DFT results

* vacuum-separated Hf0.5Zr0.5O2 (010) slab containing 8 cation planes and constructed from the non-centrosymmetric orthorhombic structure (space group Pca2_1), [001] polar axis, Hf and Zr on alternating atomic planes, H2O adsorbed on both surfaces at 2 per 27 Å² each: PBEsol on r²SCAN+rVV10 geometries (remark: the same calculation in r2SCAN+rVV10 missed its lab check) E_surf (mean of both faces, relative to the crystal and free H2O at 0 K) -0.14 J/m2, E_ads per H2O on the clean slab (negative if exothermic) -1.616 eV
* a free-standing (001) film of 6 cation layers cut from polar orthorhombic (Pca21) HfO2, polar axis c, with 1 × (F⁻ added on the positive face and O replaced by F on the negative face) per 26 Å² cell: PBEsol on r²SCAN+rVV10 geometries (remark: not checked against measurements) E_surf (mean of both faces, relative to the crystal and free HF and H2O at 0 K) 1.11 J/m2, E − E_ref (ref.: bulk monoclinic P21/c with isolated HF and H2O at 0 K) 362.8 meV per cation, relative energy of the parent bulk polymorph, referenced to bulk monoclinic P21/c 60.0 meV per cation, vacuum level difference between the polar faces (positive minus negative) -0.93 eV